{"formula": "MgAg3", "sg": "Pmmn, orthorhombic", "xc": "DFT-PBEsol", "softest optical mode frequency at q = 0 (negative if unstable) [cm-1]": 73.83, "reflectance at 589 nm [%]": 89.16, "k at 589 nm": 4.284, "k at 193 nm": 1.331}
{"formula": "Ge4Sn4S2Te5Se", "sg": "P2/m, monoclinic", "case": "+3% biaxial strain parallel to (001)", "xc": "DFT-r2SCAN", "remark": "doubtful", "c lattice constant [angstrom]": 13.74, "average nearest-neighbor distance [angstrom]": 2.956, "shortest center-to-vertex distance in the S coordination polyhedron [angstrom]": 2.804, "longest S bond length in the first coordination shell [angstrom]": 2.879, "strain perpendicular to the (001) plane [%]": -2.659}